First-principles data

Formula  Symmetry  Method  Remark  Result
DyCuSn  P63mc  DFT (r2SCAN)  -  width of the hyperbolic range of photon energy 0.08 eV; chroma C* 8; lightness L* 80; redness a* -1; yellowness b* 8; least plasma energy over polarisations 1.34 eV
monoclinic Rb2Zn2O3  P2_1/c, monoclinic  DFT (r2SCAN)  without LO-TO splitting  highest zone-center phonon frequency 568 cm⁻¹
Na6MgCl8 Suzuki phase  -  Slack's formula on r2SCAN's elastic constants  -  lattice thermal conductivity at 300 K by Slack's formula 2.06 W/(m K)
KPrTe4  P4/nbm  DFT (r2SCAN)  -  lattice thermal conductivity along a at 300 K by the Boltzmann equation in r2SCAN 1.51 W/(m K); lattice thermal conductivity along b at 300 K by the Boltzmann equation in r2SCAN 1.51 W/(m K); lattice thermal conductivity along c at 300 K by the Boltzmann equation in r2SCAN 0.45 W/(m K); free path beyond which half of the heat is carried at 300 K by the Boltzmann equation in r2SCAN 17.9 nm; mean lattice thermal conductivity with one isotope of each element at 300 K by the Boltzmann equation in r2SCAN 1.17 W/(m K); share of the heat-carrying phonons' scattering that is by four-phonon collisions at 300 K by the Boltzmann equation in r2SCAN 7.5 %
trigonal Ca4Bi2O9  P-3c1, trigonal  r2SCANh  -  net magnetic moment 0.00 μB per atom
rhombohedral MgGe(BO3)2  R-3, rhombohedral  DFT (r2SCAN)  -  bulk modulus 168 GPa
monoclinic ZnBe2Te3  Cc, monoclinic  hybrid DFT (HSE06)  -  calculated least direct gap 3.14 eV
monoclinic As4O5Cl2  P2_1/c, monoclinic  an optimally tuned hybrid (PBE-based, with a spin-orbit correction)  -  calculated excess of the least direct gap over the band gap, by the optimally tuned hybrid 0.00 eV
tetragonal ordered Mg0.25Cd0.25Zn0.5Te  I-42m, tetragonal  DFT (r2SCAN)  -  lattice thermal conductivity along a at 300 K by the Boltzmann equation in r2SCAN 6.64 W/(m K); lattice thermal conductivity along b at 300 K by the Boltzmann equation in r2SCAN 6.64 W/(m K); lattice thermal conductivity along c at 300 K by the Boltzmann equation in r2SCAN 6.18 W/(m K); free path beyond which half of the heat is carried at 300 K by the Boltzmann equation in r2SCAN 171.9 nm; mean lattice thermal conductivity with one isotope of each element at 300 K by the Boltzmann equation in r2SCAN 6.64 W/(m K); share of the heat-carrying phonons' scattering that is by four-phonon collisions at 300 K by the Boltzmann equation in r2SCAN 17.9 %
orthorhombic Fe13Pt3(011) surface  Amm2, orthorhombic  DFT (r2SCAN)  -  surface energy 2.28 J/m²
hexagonal Co3InSn2  P6/mmm, hexagonal  DFT-PBEsol  the magnetic order is undecided  largest atomic moment 0.30 μB; magnetisation 0.10 T; size of the spin polarisation at Fermi level 64 %; lead of parallel spins over the best other order 0.0 meV per magnetic atom
monoclinic Ge2TeSe2  Cc, monoclinic  DFT (r2SCAN)  -  electronic permittivity by r2SCAN 7.00